Calculated properties

When cleavage through a sheet of interstitial N in the (111) plane of Si (Fd-3m) (1.95 N per nm² or 1 per 4 primitive cells of the plane, neutral cell, cut between atomic planes 2.36 Å apart) is calculated with PBEsol on rescaled r2SCAN geometries (remark: not checked against measurements; may be of another magnetic state; may depend on the slab's thickness; less certain, as the guest may lift the face's reconstruction), the relaxed ΔW_sep per N atom (bulk-to-surface E_seg, negative if embrittling) is -1.19 eV, the relative change in relaxed work of separation with respect to the pure crystal is -13.1 % and the energy per unit cross-sectional area to cleave into two relaxed surfaces is 2.46 J/m2.
When (111) cleavage with N occupying interstitial sites on the fracture plane in rhodium (Fm-3m, #225) (N coverage 4.0 atoms nm⁻² or 1 per 4 primitive 1×1 cells, no net cell charge, cleavage through a 2.19 Å interlayer gap) is calculated with r2SCAN+rVV10 on r2SCAN geometries (remark: not checked against measurements), the relaxed ΔW_sep per N atom (bulk-to-surface E_seg, negative if embrittling) is -2.16 eV, the relative change in relaxed work of separation with respect to the pure crystal is -26.0 % and the energy per unit cross-sectional area to cleave into two relaxed surfaces is 3.94 J/m2.
We ran HSE06 on r2SCAN geometries on (10-10) cleavage with N occupying interstitial sites on the fracture plane in aluminum nitride (P63mc, #186) (hexagonal wurtzite, 1.62 nitrogen atoms per square nanometer, equivalent to 1 in 4 planar primitive cells, uncharged cell, parted where the atomic planes lie 1.79 Å apart, aluminum and nitrogen topmost on both new surfaces) (remark: not checked against measurements; may depend on the slab's thickness) and found that its relaxed ΔW_sep per N atom (bulk-to-surface E_seg, negative if embrittling) is -2.32 eV, its relative change in relaxed work of separation with respect to the pure crystal is -12.9 % and its energy per unit cross-sectional area to cleave into two relaxed surfaces is 4.07 J/m2.
When (111) cleavage with N occupying interstitial sites on the fracture plane in aluminum (Fm-3m, #225) (N coverage 3.63 atoms nm⁻² or 1 per 4 primitive 1×1 cells, no net cell charge, cleavage through a 2.30 Å interlayer gap) is calculated with RPBE on rescaled r2SCAN geometries (remark: not checked against measurements), the relaxed ΔW_sep per N atom (bulk-to-surface E_seg, negative if embrittling) is -0.45 eV, the relative change in relaxed work of separation with respect to the pure crystal is -16.5 % and the energy per unit cross-sectional area to cleave into two relaxed surfaces is 1.264 J/m2.
We ran r2SCAN+rVV10 on rescaled PBEsol geometries on (0001) cleavage with N occupying interstitial sites on the fracture plane in cobalt (P63/mmc, #194) (N coverage 4.78 atoms nm⁻² or 1 per 4 primitive 1×1 cells, no net cell charge, cleavage through a 1.98 Å interlayer gap) (remark: not checked against measurements) and found that its relaxed ΔW_sep per N atom (bulk-to-surface E_seg, negative if embrittling) is -0.71 eV, its relative change in relaxed work of separation with respect to the pure crystal is -10.6 % and its energy per unit cross-sectional area to cleave into two relaxed surfaces is 4.53 J/m2.